Calculated properties

ZnHg3Te4 (space group Cm)
functional: Stillinger-Weber (force field)
VRH shear modulus G: 15.86 GPa
E_VRH: 42.57 GPa
Poisson's ratio (Hill): 0.342
longitudinal acoustic velocity (polycrystalline average): 2.957 km s⁻¹
aggregate shear-wave velocity VS: 1.447 km s⁻¹
Debye temperature from elastic constants: 152.0 K

sodium niobium oxide (NaNbO₂) (space group P6₃/mmc, hexagonal)
functional: GGA-PBE
VRH shear modulus G: 100.3 GPa
E_VRH: 245.7 GPa
C11: 357.8 GPa
C12: 105.5 GPa
C13: 49.31 GPa